Calculated properties

Crystal, System, Method, Remark, Result
gaseous WCl3(OH)⁺, "doublet, cation of: trichloro(hydroxo)tungsten", ωB97X-D3(BJ), -, W Hirshfeld charge 0.76 e; Hirshfeld charge on each Cl atom 0.06 e; Hirshfeld charge on the hydroxyl group 0.06 e; Hirshfeld spin population ρ_spin(W) 0.72; spin population (Hirshfeld) of each chlorine atom 0.08; Hirshfeld spin density on the hydroxide ligand 0.04
gaseous WCpH⁺, "quartet, cation of: (cyclopentadienyl)hydridotungsten", ωB97X-D3(BJ), -, W Hirshfeld charge 0.69 e; Hirshfeld charge on the Cp ligand 0.42 e; Hirshfeld charge of the lone H atom attached to the central W atom -0.11 e; Hirshfeld spin population ρ_spin(W) 2.69; sum of Hirshfeld atomic spin populations over the Cp ligand 0.29; net Hirshfeld spin population at the lone H ligand of the central W 0.02
gaseous WF4Cl⁻, "triplet, anion of: chlorotetrafluorotungsten", ωB97X-D3(BJ), -, W Hirshfeld charge 0.55 e; Hirshfeld q_min(F) -0.36 e; highest Hirshfeld charge on any F atom -0.26 e; Cl Hirshfeld charge -0.41 e; Hirshfeld spin population ρ_spin(W) 1.62; minimum stockholder (Hirshfeld) spin population at an individual F atom 0.06
gaseous WOF4(NHMe2), name: (dimethylamine)tetrafluorooxotungsten, ωB97X-D3(BJ), -, W Hirshfeld charge 0.88 e; O Hirshfeld charge -0.28 e; Hirshfeld charge on each F atom -0.21 e; Hirshfeld charge on the dimethylamine ligand 0.23 e
gaseous WCl(OH), name: chloro(hydroxo)tungsten, ωB97X-D3(BJ), a ground state's spin is unsure, W Hirshfeld charge 0.21 e; Cl Hirshfeld charge -0.14 e; Hirshfeld charge on the hydroxyl group -0.06 e; Hirshfeld spin population ρ_spin(W) 2.02; Hirshfeld spin population ρ_spin(Cl) 0.00; Hirshfeld spin density on the hydroxide ligand -0.01
gaseous WOBr3⁺, "singlet, cation of: tribromooxotungsten", ωB97X-D3(BJ), -, W Hirshfeld charge 0.70 e; O Hirshfeld charge -0.17 e; Hirshfeld charge on each Br atom 0.16 e
gaseous W(OMe)⁻, "quintet, anion of: methoxotungsten", ωB97X-D3(BJ), -, W Hirshfeld charge -0.60 e; Hirshfeld fragment charge of CH3O -0.40 e; Hirshfeld spin population ρ_spin(W) 3.88; integrated spin density on the MeO moiety (Hirshfeld partitioning) 0.12
gaseous WEtF5⁺, "doublet, cation of: ethylpentafluorotungsten", ωB97X-D3(BJ), -, W Hirshfeld charge 1.10 e; q_Hirshfeld(Et) 0.37 e; Hirshfeld q_min(F) -0.10 e; highest Hirshfeld charge on any F atom -0.06 e; Hirshfeld spin population ρ_spin(W) 0.21; Hirshfeld spin on the Et ligand 0.70
gaseous WOF⁻, "triplet, anion of: fluorooxotungsten", ωB97X-D3(BJ), a ground state's spin is unsure, W Hirshfeld charge -0.17 e; O Hirshfeld charge -0.49 e; F Hirshfeld charge -0.35 e; Hirshfeld spin population ρ_spin(W) 2.05; Hirshfeld spin population ρ_spin(O) -0.06; Hirshfeld spin population ρ_spin(F) 0.01
gaseous WO(NH2), name: amidooxotungsten, ωB97X-D3(BJ), -, W Hirshfeld charge 0.47 e; O Hirshfeld charge -0.37 e; net charge on the amido ligand from Hirshfeld population analysis -0.10 e; Hirshfeld spin population ρ_spin(W) 2.92; Hirshfeld spin population ρ_spin(O) 0.02; Hirshfeld spin population on the NH2 ligand 0.07
gaseous WH3⁻, "quintet, anion of: tungsten trihydride", ωB97X-D3(BJ), -, W Hirshfeld charge -0.28 e; Hirshfeld q_min(H) -0.27 e; highest Hirshfeld charge on any H atom -0.23 e; Hirshfeld spin population ρ_spin(W) 3.82; minimum stockholder (Hirshfeld) spin population at an individual H atom 0.05; highest Hirshfeld spin population among the hydrogen atoms 0.07
gaseous W(CO)4(N2)⁻, "doublet, anion of: tetracarbonyl(dinitrogen)tungsten", ωB97X-D3(BJ), -, W Hirshfeld charge -0.05 e; algebraically smallest Hirshfeld charge of an individual carbon monoxide ligand -0.24 e; most positive carbonyl ligand charge (Hirshfeld) -0.20 e; Hirshfeld charge on the dinitrogen ligand -0.09 e; Hirshfeld spin population ρ_spin(W) 0.39; lowest net spin Nα − Nβ on one CO ligand (Hirshfeld partitioning) -0.06